Computed values

1. AgCuAl in Imm2, (010) surface, slab thickness = 6.3 Å: PET-OMat-S (machine-learned potential) γ_surf 1.23 J/m²
2. diplatinum silicide (Pt2Si) in Pnma: GGA-PBEsol lattice constant a 6.448 Å, unit-cell parameter b 3.636 Å, c-axis length 7.400 Å, density 16.01 g/cm³, mean nearest-neighbour distance 2.362 Å, shortest interatomic distance 2.328 Å; vs experiment: Pt2Si (α, ZrH2 type, I4/mmm): density = 15.196 g/cm³ (at 34 at.% Si, X-ray density)
3. cubic scandium nitride: WC density of states within about 0.4 eV of the Fermi energy 0.039 states/eV per atom
4. GdScSi2 in Amm2, (110) surface, 8.4 Å film: GGA-PBE magnetic moment per atom 1.78 μ_B/atom
5. CdZn3S2Se2 in P3m1, (11-20) surface, slab thickness = 10.0 Å: GGA-PBE conduction band minimum below the vacuum level 4.03 eV
6. Hf3C2N in I4/mmm: PET-OMat-S (machine-learned potential) bulk modulus B 245 GPa
7. dicalcium nitride (Ca2N) in R-3m: r²SCAN density of states within about 0.2 eV of the Fermi energy 0.268 states/eV per atom, avg. Fermi velocity vF 5.158 10⁵ m/s
8. SnSi2CGe2 in P3m1, As_Ge defect (3-fold site), -2% biaxial strain in the (0001) plane (indexed on the ordered cell), 1 in 8: DFT-LDA (remark: doubtful) net spin magnetic moment per cell 0.000 μB, largest local magnetic moment (spin contribution) 0.000 μB
9. SnPbSi3CGe4 in Cm: GGA-PBE calculated VBM–CBM gap 0.00 eV
10. CdMg2O3 in R3: GGA-PBEsol electron effective mass m* 0.26 m_0
11. Sc2GaAlO6 in R3, Ge_Ga defect, site fraction 1/4: GGA-PBE lattice constant a 5.170 Å, c-axis length 13.93 Å, average nearest-neighbor distance at the 6-coordinate dopant site 2.099 Å, relative change in mean atomic volume 0.878 %
12. BeGeAs2 in R3m, (11-20) surface, slab thickness = 5.8 Å: PET-MAD-S 1.6 (machine-learned potential) γ_surf 0.88 J/m²
13. InGa4Sb5 in R3m, (11-20) surface, 4.4 Å film: GGA-PBEsol mean nearest-neighbour distance 2.628 Å, film thickness t from the outermost nuclear positions 3.130 Å, shortest interatomic distance 2.606 Å
14. HfZr, (11-20) film, about 10 Å thick, with Li for the outermost Hf: GGA-PBE mean nearest-neighbour distance 3.064 Å, thickness t measured between outermost atomic centres 8.142 Å, separation between a replacement atom and the closest atom in the rest of the thin film 3.180 Å
15. Ge5Sn in P2/m, Va_Ge^{0} defect (site 1 of 5), periodic cell with 24 atoms: GGA-PBEsol average outward breathing displacement of the defect's nearest neighbours -0.468 Å, greatest distance moved by any host atom 1.792 Å
16. Ni2In3 in P-3m1, (0001) surface, slab thickness = 10.6 Å: MACE-MPA-0 (machine-learned potential) γ_surf 0.90 J/m²